First-principles data

Q: What does rev-vdW-DF2//r2SCAN+rVV10 give for the etch step SF6(g) → F (on 2 Zr) + SF5 (on 1 O and 1 Zr) (SF6 breaking its S-F bond) on clean (001)-oriented slab of monoclinic ZrO2 (periodic surface cell, 1.07 nm² in area) (remark: not checked against measurements; the surface is metastable, as it has a lower form)?
A: The ΔE_ads before reaction (negative if bound) is -0.24 eV and the reaction energy from the separated reactants to the product is -2.86 eV.

Q: What does rev-vdW-DF2//r2SCAN+rVV10 give for the reaction Al(CH3)3(g) → Al(CH3)2* + CH3* (dissociative adsorption; Al(CH3)2 goes to the Ga atom and CH3 to the As atom) at two top atoms that face each other across a trough (bare Ga and bare As) on clean GaAs (110) facet (slab model with a 1.35 nm² lateral cell) (remark: not checked against measurements)?
A: The adsorption energy of the reactant before it reacts (negative values mean binding) is -0.94 eV and the reaction energy relative to the separated reactants is 0.09 eV.

Q: What does RPBE//r2SCAN+rVV10 give for the ligand transfer O* + Hacac → O-H* + acac*, which hands acac to a top Sc atom (originally bonded to 5 O) on bare bixbyite Sc2O3(111) (1.67 nm² cell) (remark: not checked against measurements)?
A: The ΔE_ads before reaction (negative if bound) is 0.09 eV, the reaction energy from the separated reactants to the product is -0.44 eV and the ΔE_rxn from separated reactants to product, lowest-energy surface structure found is -1.10 eV.

Q: What does HSE06-D3(BJ)//r2SCAN+rVV10 give for the etch step (*Si)2(*SiH)Si(NH2) + HF(g) → (*Si)(*SiH)SiF(NH2) + *SiH (HF breaking the Si-Si back bond) on slab of Si(100)-(2×1) with one NH2 and one H bonded to every dimer, NH2 lining one side of the row and H the other (simulation box with 1.18 nm² in-plane area) (remark: not checked against measurements)?
A: The ΔE_ads prior to reaction (< 0 when bound) is -0.75 eV, the reaction energy from separated reactants to product is -0.54 eV and the reaction energy at the most favourable site found (product relative to separated reactants) is -0.70 eV.

Task: estimate the HSE06-D3(BJ)//r2SCAN+rVV10 result for the reaction O-H* + Si2H6 → O-SiH3* + SiH4 (first ligand exchange) on a-InGaZnO4 slab with a surface OH concentration of 6.9 per nm² (simulation box cross-sectional area: 1.16 nm2) (remark: not checked against measurements; one patch of a glass that a learned potential made).
Answer: ΔE_ads of the pre-reaction complex (negative when bound) -0.63 eV, energy of the separated products relative to the separated reactants -1.06 eV, net energy change from isolated reactants to isolated products at the most favorable site examined -1.17 eV, ΔE (separated reactants → adsorbed products, before desorption) -1.49 eV and energy cost of releasing the product molecule from the surface into the gas phase 0.43 eV

Task: estimate the RPBE//r2SCAN+rVV10 result for the etch step (*O)Si(OH)3 + H2O(g) → *OH + Si(OH)4(g) (H2O breaking the last Si-O back bond; once the site has reacted with 2 H2O) on α-cristobalite SiO2(101) with 4.9 NH2 per nm² (1.63 nm² cell) (remark: not checked against measurements; the surface is metastable, as it has a lower form).
Answer: ΔE_ads prior to reaction (< 0 when bound) -0.18 eV, energy of the separated products relative to the separated reactants 0.03 eV, energy of the adsorbed products relative to the separated reactants -0.31 eV and energy required to desorb the volatile reaction product 0.35 eV

Q: What does HSE06-D3(BJ)//r2SCAN+rVV10 give for the ligand transfer F* + TiCl4 → Cl* + TiFCl3, which hands Cl to a top Sn atom (originally bonded to 5 O and 1 F) on fluorinated rutile SnO2(110) surface with F coverage of 9.3 nm⁻² (periodic surface cell, 1.29 nm² in area) (remark: not checked against measurements; sensitive to the slab's thickness)?
A: The ΔE_ads before reaction (negative if bound) is -0.56 eV, the net reaction energy including product desorption, relative to the separated reactants is -0.52 eV, the reaction energy before product desorption, relative to the separated reactants is -1.07 eV and the reaction energy of the product desorption step is 0.55 eV.

Task: estimate the HSE06-D3(BJ)//r2SCAN+rVV10 result for the etch step (*Ge)2(*GeH)Ge(OH) + HF(g) → (*Ge)(*GeH)GeF(OH) + *GeH (HF breaking the Ge-Ge back bond) on H-terminated Ge(100)-(2×1) (one H per dimer atom) (simulation box with 1.28 nm² in-plane area) (remark: not checked against measurements).
Answer: ΔE_ads prior to reaction (< 0 when bound) -0.60 eV and reaction energy from separated reactants to product 0.23 eV

Q: What does RPBE//r2SCAN+rVV10 give for the reaction SiH2Cl2(g) → SiH2Cl* + Cl* (dissociative adsorption; SiH2Cl goes to the Ga adatom and Cl to the Ga rest atom) at an adatom and the nearest rest atom (bare Ga and bare Ga) on clean GaN(0001) 2x2, Ga adatom model (slab model with a 1.05 nm² lateral cell) (remark: not checked against measurements)?
A: The adsorption energy of the reactant before it reacts (negative values mean binding) is 0.34 eV and the reaction energy relative to the separated reactants, product at the best site found is -0.77 eV.

Q: What does r2SCAN+rVV10 give for the reaction H2S(g) → SH* + H* (dissociative adsorption; SH goes to the In atom and H to the P atom) at two top atoms that face each other across a trough (bare In and bare P) on clean InP(110) (1.47 nm² cell) (remark: not checked against measurements)?
A: The ΔE_ads of the pre-reaction complex (negative when bound) is -0.89 eV and the reaction energy relative to the separated reactants is -0.94 eV.

Q: What does rev-vdW-DF2//r2SCAN+rVV10 give for the ligand transfer F* + Hhfac → hfac* + HF, which hands hfac to a top Ca atom (originally bonded to 7 F) on CaF2 surface with (111) orientation (periodic surface cell, 1.52 nm² in area) (remark: not checked against measurements)?
A: The ΔE_ads before reaction (negative if bound) is -0.66 eV and the net reaction energy including product desorption, relative to the separated reactants is 0.29 eV.

Q: What does r2SCAN+rVV10 give for the etch step COF2(g) → COF (on 1 S) + F (on 1 Zn) (COF2 breaking its C-F bond) on bare zinc-blende ZnS(110) (1.22 nm² cell) (remark: not checked against measurements)?
A: The ΔE_ads before reaction (negative if bound) is -0.58 eV and the reaction energy from the separated reactants to the product is -0.01 eV.

Task: estimate the r2SCAN+rVV10 result for the etch step CCl4(g) → CCl3 (on 2 Al) + Cl (on 1 Al), where the CCl3 is held only through its Cl, with no bond from its C to the surface (CCl4 breaking its C-Cl bond) on clean AlN(10-10) surface (simulation box with 0.93 nm² in-plane area) (remark: not checked against measurements).
Answer: ΔE_ads prior to reaction (< 0 when bound) -0.97 eV

Task: estimate the r2SCAN+rVV10 result for the reaction PH3(g) → PH2* + H* (dissociative adsorption) at the two atoms of one dimer (bare Si and bare Si) on otherwise H-covered 3C-SiC(001)-2×1 (1.52 nm² cell) (remark: not checked against measurements).
Answer: adsorption energy of the reactant before it reacts (negative values mean binding) -1.19 eV and reaction energy relative to the separated reactants -3.26 eV

Task: estimate the ωB97M-V//r2SCAN+rVV10 result for the etch step PF3(g) → F (on 1 Ti) + PF2 (on 1 O and 1 Ti) (PF3 breaking its P-F bond) on bare tetragonal SrTiO3(001), TiO2-ended (1.21 nm² cell) (remark: not checked against measurements).
Answer: ΔE_ads before reaction (negative if bound) -0.65 eV and reaction energy from the separated reactants to the product -2.25 eV

Q: What does HSE06-D3(BJ)//r2SCAN+rVV10 give for the ligand transfer F* + Sn(acac)2 → acac* + SnF(acac), which hands acac to a top Hf atom (originally bonded to 6 F) on HfF4 surface with (100) orientation (periodic surface cell, 1.52 nm² in area) (remark: not checked against measurements)?
A: The ΔE_ads before reaction (negative if bound) is -1.92 eV, the net reaction energy including product desorption, relative to the separated reactants is -1.38 eV, the reaction energy before product desorption, relative to the separated reactants is -1.62 eV, the reaction energy of the product desorption step is 0.24 eV and the reaction energy from the separated reactants to the separated products, in the surface's lowest form found is -1.46 eV.

Task: estimate the RPBE//r2SCAN+rVV10 result for the ligand transfer F* + AlCl3 → Cl* + AlFCl2, which hands Cl to a top Li atom (originally bonded to 5 F) on LiF surface with (100) orientation (periodic surface cell, 1.18 nm² in area) (remark: not checked against measurements).
Answer: ΔE_ads before reaction (negative if bound) -0.93 eV, net reaction energy including product desorption, relative to the separated reactants 0.24 eV, reaction energy before product desorption, relative to the separated reactants -0.57 eV and reaction energy of the product desorption step 0.80 eV

Task: estimate the r2SCAN+rVV10 result for the etch step Cl2(g) → Cl (held as an anion, near the surface but with no covalent bond to it) + Cl (on 1 Se) (Cl2 breaking its Cl-Cl bond) on monolayer WSe2 (simulation box with 1.51 nm² in-plane area) (remark: not checked against measurements).
Answer: ΔE_ads prior to reaction (< 0 when bound) -0.28 eV and reaction energy from separated reactants to product 0.69 eV

Q: What does rev-vdW-DF2//r2SCAN+rVV10 give for the reaction TiCl4 → TiCl3* + Cl* (dissociative adsorption) on adsorbate-free Au(111) (slab model with a 1.16 nm² lateral cell) (remark: not checked against measurements)?
A: The adsorption energy of the reactant before it reacts (negative values mean binding) is -0.47 eV and the reaction energy relative to the separated reactants is 0.10 eV.

Task: estimate the RPBE//r2SCAN+rVV10 result for the ligand transfer F* + TiCl4 → Cl* + TiFCl3, which hands Cl to a top Al atom (originally bonded to 3 O and 3 F; already with 2 Cl in place of as many F) on fluorinated α-Al2O3(0001) with 15.3×10¹⁴ F/cm² (periodic surface cell, 1.37 nm² in area) (remark: not checked against measurements).
Answer: ΔE_ads before reaction (negative if bound) 0.23 eV

Q: What does HSE06-D3(BJ)//r2SCAN+rVV10 give for the ligand transfer O* + COCl2 → O-COCl* + Cl*, which hands Cl to a top Ti atom (originally bonded to 5 O) on bare rutile TiO2(110) (1.15 nm² cell) (remark: not checked against measurements; sensitive to the slab's thickness)?
A: The ΔE_ads before reaction (negative if bound) is -0.90 eV and the reaction energy from the separated reactants to the product is -2.41 eV.

Task: estimate the HSE06-D3(BJ)//r2SCAN+rVV10 result for the etch step F2(g) → F (on a further Si and a further Ge) + F (on a further Si), with the surface's Si-Ge parted (the first reaction of F2 near the Si-Ge dimer bond of (*GeF)(*Si)2SiF) on Si0.5Ge0.5(100)-(2×1), with one F on each dimer atom (near the site: one Ge that starts bonded to F at 1.75, Si at 2.40, Si at 2.47 and Ge at 2.44 Å, 1.22 nm² cell) (remark: not checked against measurements; one random arrangement of the alloy).
Answer: ΔE_ads prior to reaction (< 0 when bound) 0.02 eV and reaction energy from separated reactants to product -5.32 eV

Task: estimate the r2SCAN+rVV10 result for the ligand transfer F* + BCl3 → Cl* + BFCl2, which hands Cl to a top Sc atom (originally bonded to 5 F; already with 1 Cl in place of as many F) on ScF3(100) slab at its fivefold-coordinated site (periodic surface cell, 1.62 nm² in area) (remark: not checked against measurements).
Answer: ΔE_ads before reaction (negative if bound) -1.40 eV and reaction energy from the separated reactants to the separated products, in the surface's lowest form found -0.30 eV

Q: What does HSE06-D3(BJ)//r2SCAN+rVV10 give for the reaction N-Zr(C5H5)(NH2)(NMe2)* + NH3 → N-Zr(C5H5)(NH2)2* + HNMe2 (co-reactant's ligand exchange; following N-H* + ZrCp(NMe2)3 → N-Zr(C5H5)(NMe2)2* + HNMe2 and then N-Zr(C5H5)(NMe2)2* + NH3 → N-Zr(C5H5)(NH2)(NMe2)* + HNMe2; the grafted Zr is bonded to one NH of the surface) on β-Si3N4(0001) (NH2: 6.0/nm², NH: 6.0/nm²) (simulation box cross-sectional area: 1.50 nm2) (remark: not checked against measurements)?
A: The ΔE_ads of the pre-reaction complex (negative when bound) is -0.40 eV, the energy of the separated products relative to the separated reactants is 0.32 eV, the net energy change from isolated reactants to isolated products at the most favorable site examined is 0.18 eV, the ΔE (separated reactants → adsorbed products, before desorption) is 0.21 eV and the energy cost of releasing the product molecule from the surface into the gas phase is 0.10 eV.

Q: What does HSE06-D3(BJ)//r2SCAN+rVV10 give for the reaction O-H* + AlEt3 → O-AlEt2* + C2H6 (first ligand exchange) on hydroxylated monoclinic HfO2(001), with 7.6 bridging OH per nm² (1.06 nm² cell) (remark: not checked against measurements)?
A: The ΔE_ads of the pre-reaction complex (negative when bound) is -2.08 eV, the energy of the separated products relative to the separated reactants is -2.49 eV, the net energy change from isolated reactants to isolated products at the most favorable site examined is -3.52 eV, the ΔE (separated reactants → adsorbed products, before desorption) is -2.78 eV and the energy cost of releasing the product molecule from the surface into the gas phase is 0.29 eV.

Q: What does RPBE//r2SCAN+rVV10 give for the reaction O-InMe(dmp)* + H2O → O-In(OH)(dmp)* + CH4 (co-reactant's ligand exchange; following O-H* + InMe2(dmp) → O-InMe(dmp)* + CH4; the grafted In is bonded to one O and one OH of the surface; dmp = 3-dimethylaminopropyl) on bixbyite In2O3(111) with a bridging hydroxyl coverage of 3.4 OH/nm² (slab model with a 1.78 nm² lateral cell) (remark: not checked against measurements)?
A: The adsorption energy of the reactant before it reacts (negative values mean binding) is -0.49 eV, the overall reaction energy, from separated reactants to separated products is -0.80 eV, the reaction energy for the lowest-energy site found, between separated reactants and separated products is -0.92 eV, the reaction energy ΔE, separated reactants → adsorbed products (before desorption) is -0.67 eV and the E_des (product) is -0.13 eV.

Q: What does HSE06-D3(BJ)//r2SCAN+rVV10 give for the reaction AsH2C(CH3)3(g) → AsHC(CH3)3* + H* (dissociative adsorption) at the two atoms of one dimer (bare As and bare As) on clean InAs(001)-β2(2×4) (the dimer is a top one, 2.96 nm² cell) (remark: not checked against measurements; the adsorbed state is at another site)?
A: The adsorption energy of the reactant before it reacts (negative values mean binding) is -1.28 eV.

Q: What does r2SCAN+rVV10 give for the ligand transfer F* + AlF(CH3)2 → CH3* + AlF2(CH3), which hands CH3 to a top Zn atom (originally bonded to 4 F and 1 O) on fluorinated wurtzite ZnO(10-10), with 11.9 F per nm² (1.34 nm² cell) (remark: not checked against measurements; the surface is metastable, as it has a lower form)?
A: The ΔE_ads before reaction (negative if bound) is -1.85 eV, the net reaction energy including product desorption, relative to the separated reactants is -0.41 eV, the reaction energy before product desorption, relative to the separated reactants is -2.31 eV, the reaction energy of the product desorption step is 1.91 eV and the reaction energy from the separated reactants to the separated products, in the surface's lowest form found is -0.57 eV.

Q: What does ωB97M-V//r2SCAN+rVV10 give for the etch step (*C)2CH2 + H(g) → (*C)CH3 + *C• (H• breaking the C-C back bond; once the site has reacted with 1 H2) on diamond(100)-(2×1), with one H on each dimer atom (1.01 nm² cell) (remark: not checked against measurements)?
A: The ΔE_ads before reaction (negative if bound) is 0.03 eV and the reaction energy from the separated reactants to the product is 0.08 eV.

Task: estimate the RPBE//r2SCAN+rVV10 result for the reaction H2O → OH* + H* (dissociative adsorption) on bare Cu(110) (1.08 nm² cell) (remark: not checked against measurements).
Answer: adsorption energy of the reactant before it reacts (negative values mean binding) -0.11 eV, reaction energy relative to the separated reactants 0.01 eV and reaction energy relative to the separated reactants, product at the best site found -0.06 eV

Q: What does ωB97M-V//r2SCAN+rVV10 give for the ligand transfer F* + SiCl4 → Cl* + SiFCl3, which hands Cl to a top In atom (originally bonded to 6 F; already with 1 Cl in place of as many F) on InF3(01-12) (1.17 nm² cell) (remark: not checked against measurements)?
A: The ΔE_ads before reaction (negative if bound) is -0.49 eV and the reaction energy from the separated reactants to the separated products, in the surface's lowest form found is -0.52 eV.

Task: estimate the r2SCAN+rVV10 result for the reaction AsH3(g) + Cl* → AsH2* + HCl(g) (exchange with a surface group; the molecule's H atom bonds to the surface group's Cl atom, and the rest of the molecule stays on the surface) at a surface In atom on otherwise uncovered (110) surface of InSb (with an H-terminated Sb neighbour, 1.80 nm² supercell) (remark: not checked against measurements).
Answer: adsorption energy of the reactant before it reacts (negative values mean binding) -0.67 eV, overall reaction energy, from separated reactants to separated products 0.54 eV, reaction energy ΔE, separated reactants → adsorbed products (before desorption) 0.33 eV and E_des (product) 0.21 eV